DFT results

MACE-MPA-0 (machine-learned potential) run on Ir2PtNiSi4 (Pm, No. 6) finished: heat of formation = -0.65 eV/atom
HSE06@PBE run on Ga4SeS3 (Imm2), neutral S-on-Se antisite, 32-atom cell finished: computed maximum gap around the Fermi energy = 2.132 eV, computed energy gap between occupied and unoccupied states = 2.132 eV
LAK run on Bi2BrCl5, sheet (remark: doubtful: the cell and its end members may not have kept one structure) finished: E_mix (reference: BiBr3 and BiCl3 sheets of the same type) = 0.064 meV per atom
DFT (r2SCAN) run on Ti4VCrC4 (C2/m, No. 12), neutral Ti vacancy (Vac(Ti)) (site 1 of 2), 30-atom simulation cell, with respect to the elemental phases (remark: doubtful: it includes the strain energy of another functional's geometry) finished: energy of formation = 4.06 eV
DFT (PBEsol) run on SrZnNF (P4/nmm, No. 129) finished: mean atomic volume = 13.9 Å3/atom
PBE+D3(BJ) run on K3RbF2Cl2 (Pm) finished: mean atomic volume = 28.1 Å3/atom
TPSS run on eta-AuSn4 (Ccce) (remark: doubtful: it includes the strain energy of another functional's geometry) finished: heat of formation = -0.13 eV/atom [expt.: AuSn4 (η, Aea2): formation enthalpy = -0.0802 eV/atom (273 K)]
DFT (PBEsol) run on Si2GeO6 (C2, No. 5), neutral O vacancy (V(O)) (site 2 of 3), 36-atom simulation cell, with respect to the elemental phases finished: energy of formation = 5.44 eV
DFT (PBE) run on In4GaAlN6 (P3m1), neutral N vacancy (site 6 of 6), 36-atom cell, from the pure elements (remark: doubtful: it includes the strain energy of another functional's geometry) finished: energy of formation = 0.96 eV
DFT (PBEsol) run on Ca2SbBr (11-20) (P-6m2, No. 187), 7.9 Å slab finished: ionisation energy = 3.87 eV
DFT (LDA) run on In4TeSeS2 (P3m1) finished: computed energy gap between occupied and unoccupied states = 0.063 eV
DFT (LDA) run on body-centered cubic tantalum (111), 6.7 Å slab finished: workfunction = 4.05 eV [expt.: work function = 4 eV (bcc, single crystal, (111) face, thermionic emission)]
revPBE run on MnP-type platinum monogermanide (010), 5.5 Å slab finished: workfunction = 4.48 eV
DFT (LDA) run on zincblende Si0.5Ge0.5 (110), slab thickness 7.8 Å, H-passivated finished: ionisation energy = 4.68 eV
BLYP run on C40 chromium disilicide (0001) (P6_222, No. 180), 10.6 Å slab (remark: doubtful) finished: computed band gap E_g = 0.00 eV [expt.: bulk CrSi2 (C40, P6222): band gap = 0.35 eV (single crystal)]
DFT (PBEsol) run on HfPtSi2 (Pmc2_1, No. 26), neutral Si vacancy (V(Si)) (next to 4 Hf, 2 Pt and 4 Si), 32-site supercell (remark: doubtful: it relaxed to a cell whose proportions differ from the given one's by over 8%) finished: electronic density of states near the Fermi level (within about 0.4 eV) = 0.477 states/eV per atom